Calculated properties

r2SCAN on HSE06 geometries run on α-quartz SiO2 (space group P3_221), Al at the Si position next to As at the Si position (AlSi–AsSi), charge +1, spin 1/2, about C1 symmetry, nucleus: Al with 4 O at 1.68 to 1.81 Å, part of the defect, 1.81 Å from the atom with the most spin (remark: HSE06, which gave the structure, may spread the hole too far) finished: spin-up minus spin-down electron count in the atom's Voronoi cell = -0.013 electrons
LAK on r2SCAN geometries run on amorphous In-Ga-Zn oxide (In:Ga:Zn = 4:2:3), Zn atom (bonded to 4 O; 3.05 Å from the defect) at interstitial H (charge -1; as H on metal; nearest metals Zn at 1.7 Å, In at 2.0 Å, Ga at 2.5 Å, Zn at 3.0 Å and In at 3.1 Å) (remark: such values missed their lab check; a learned potential made the glass; usually not the lowest form at this charge; includes a lasting rearrangement of the glass) finished: ⁶⁷Zn quadrupolar coupling constant C_Q = -21.5 MHz
r2SCAN ΔSCF run on amorphous In-Ga oxide (In:Ga = 1:1), nearest metal to an H on metal at an O vacancy holding two H (charge +2) (remark: not checked against measurements; a learned potential made the glass; without the cell's charged background, about 0.2 eV higher per unit of positive charge; some sites aren't minima in HSE06) finished: mean shift in Ga 2p core-electron binding energy (ΔCEBE) across 4 sites where the atom is gallium, measured from that element's average in the defect-free film = 0.33 eV, lowest shift in Ga 2p core-electron binding energy (ΔCEBE) among 4 gallium sites, measured from the gallium mean in the defect-free film = 0.14 eV, Ga 2p binding energy minus its mean over Ga atoms in the defect-free film, highest of 4 sites where the atom in question is Ga = 0.78 eV
r2SCAN+rVV10//rev-vdW-DF2 run on reaction Ni(CO)4(g) + SiH3N(CH3)2(g) → NiSi(s) + CH3NCH2(g) + 4 CO(g) + 2 H2(g) (remark: this method missed its lab check, putting depositions too far uphill) finished: reaction energy from total electronic energies = 3.45 eV, ΔG at 200 °C with each gas at 1 bar = -0.07 eV, ΔG at 300 °C with each gas at 1 bar = -0.71 eV, ΔG at 400 °C with each gas at 1 bar = -1.35 eV
rev-vdW-DF2 with HSE06 band edges run on zincblende InSb (space group F-43m), Al interstitial (Al_i), Δμ_i = 0 for all elements, relative to the elemental phases (remark: an unsure finite-size correction; a lower state may be missing; not checked against measurements) finished: formation energy for E_F in the middle of the band gap = 1.26 eV, favoured charge state with the Fermi energy at the middle of the band gap = 1 e
DFT-r2SCAN run on Nb2Be17 (space group R-3m), r2SCAN structure finished: ρλ along the a axis at constant λ = 15.7 ×10⁻¹⁶ Ω m², product of bulk resistivity and electron mean free path for current along c, with constant mean free path = 14.1 ×10⁻¹⁶ Ω m², resistivity scaling figure of merit ρλ (constant-λ approximation, from orientation-averaged σ) = 15.1 ×10⁻¹⁶ Ω m²
r2SCAN+rVV10 run on a vacancy of Pt beside a vacancy of Se in free-standing monolayer 1T-PtSe2 (remark: depends on the cell's size; not checked against measurements) finished: association energy (positive means attraction) for neutral pair from neutral constituents = 1.01 eV
RPBE//rev-vdW-DF2 run on MoOCl4 adsorbed on Si-terminated tetragonal MoSi2(112) precovered with 12.1 O per nm², 1.24 nm² cell (remark: the same calculation in rev-vdW-DF2 missed its lab check on clean surfaces; the surface itself rearranges; an adsorbed state may be short-lived; it may split as it lands; the layer has a lower arrangement that the search missed; may include a further rebuilding of the surface) finished: surface binding energy of the adsorbate, E_b (negative if bound) = -0.71 eV